According to a mean-field microkinetic model on optB88-vdW//rev-vdW-DF2 (worse than guessing on published processes), thermal ALD of Ni2Si on Ni-terminated δ-Ni2Si(100) (axes b < a < c) from Ni(dmap)2, then Si2Cl6, then H2 (doses: 10 Pa for 2 s then 100 Pa for 10 s then 100 Pa for 10 s, with 5 s purges, dmap: 1-dimethylamino-2-propoxide) (remark: this model missed its lab check; growth from the precursor alone may be false; the model has no sink for the precursor's carbon, so any that stays limits growth; some by-products' volatility is assumed; self-limited growth) has a net Ni growth per cycle (400 °C) of 9.7 atoms/nm² and a net Si growth per cycle (400 °C) of 4.8 atoms/nm². At the a mean-field microkinetic model on RPBE//rev-vdW-DF2 (worse than guessing on published processes) level, thermal ALD of NiSi on Ni/Si-terminated NiSi(111) from NiCp2, then SiHCl3, then H2 (doses: 10 Pa for 2 s then 100 Pa for 10 s then 100 Pa for 10 s, with 5 s purges) (remark: this model missed its lab check; the model has no sink for the precursor's carbon, so any that stays limits growth; some by-products' volatility is assumed; no growth of NiSi; that may be false, as this functional puts deposition too far uphill) shows a net Ni growth per cycle (400 °C) of 0.00 atoms/nm² and a net Si growth per cycle (400 °C) of 0.00 atoms/nm². At the a mean-field microkinetic model on r²SCAN+rVV10//rev-vdW-DF2 (worse than guessing on published processes) level, thermal ALD of NiSi2 on Si-terminated NiSi2(111) using NiCl2(TMEDA) followed by Si2H6 (doses: 10 Pa for 2 s then 100 Pa for 10 s, with 5 s purges, tmeda: tetramethylethylenediamine) (remark: this model missed its lab check; growth from the precursor alone may be false; the model has no sink for the precursor's carbon, so any that stays limits growth; some by-products' volatility is assumed; the precursor may be bound too weakly, as this method favours another spin; saturation is unsure, as dense layers rebuild the surface; no growth of NiSi2; that may be false, as this functional puts deposition too far uphill) shows a net Ni growth per cycle (100 °C) of 0.00 atoms/nm² and a net Si growth per cycle (100 °C) of 0.00 atoms/nm².